Computed values

Crystal & Symmetry & System & Functional & Remark & Substitutional energy [eV] \\
\hline
δ-AuSn & P6₃/mmc, hexagonal & palladium-on-gold substitution (PdAu), 1 out of 16 & DFT (r2SCAN) & - & -0.77 \\
CuHg2GaSe4 & I-4 & Sn substituting for Ga, 1 in 5 & r2SCAN+rVV10 & - & 1.41 \\
Pt₃Se₄Te₂ & R3, rhombohedral & antimony-on-tellurium substitution (SbTe) (site 2 of 2), 1 out of 8 & rev-vdW-DF2 & - & -0.11 \\
AgGaTe2 & I-42d & Hg substituting for Ga, 1 in 8 & hybrid DFT (HSE06) & - & 1.35 \\
W₃ReSSe₇ & P1, triclinic & scandium-on-tungsten substitution (ScW) (next to 2 S and 4 Se), 1 out of 6 & r2SCAN+D3(BJ) & doubtful: the cell's symmetry or starting geometry may have kept it from a lower structure & -1.19 \\
MnNi3S4 & P-43m & Se substituting for S, 1 in 16 & MACE-MPA-0 (machine-learned potential) & - & 0.32 \\
scheelite HfGeO₄ & - & iridium-on-hafnium substitution (IrHf), 1 out of 10 & PET-OMat-S+D3(BJ) (machine-learned potential) & - & 11.55 \\
Ru₂CoAl₃ & Fmmm, orthorhombic & gallium-on-aluminum substitution (GaAl) (next to 2 Co and 6 Ru), 1 out of 12 & r2SCAN+rVV10+SOC & - & 0.68 \\
La₂IrPd & Fm3̄m, cubic & manganese-on-iridium substitution (MnIr), 1 out of 8 & r2SCAN+rVV10 & - & 1.68 \\
LaCr₆S₈ & R3̄, rhombohedral & phosphorus-on-sulfur substitution (PS) (3-fold site), 1 out of 16 & vdW-DF-cx & doubtful: it includes the strain energy of another functional's geometry & 2.02 \\
NaPd₃Ge₂ & Imma, orthorhombic & cadmium-on-palladium substitution (CdPd) (site 2 of 2), 1 out of 18 & DFT (PBEsol) & - & 1.64 \\
chalcopyrite CdSiP₂ & - & selenium-on-cadmium substitution (SeCd), 1 out of 10 & PET-OMat-S (machine-learned potential) & - & 2.05 \\
stannite Cu₂CdSnSe₄ & I4̄2m, tetragonal & cobalt-on-copper substitution (CoCu), 1 out of 8 & r2SCAN+rVV10 & - & 0.69 \\
ZrMo₂VS₈ & Imm2, orthorhombic & indium-on-molybdenum substitution (In_Mo), 1 out of 4 & r2SCAN+D3(BJ) & - & 4.42 \\
Rh₄SiP & R3̄m, rhombohedral & antimony-on-phosphorus substitution (SbP), 1 out of 4 & PET-OMat-S (machine-learned potential) & - & 2.02 \\
Ti₂Co₃Ni & R3̄m, rhombohedral & hafnium-on-titanium substitution (HfTi), 1 out of 8 & DFT (PBEsol) & - & -0.28 \\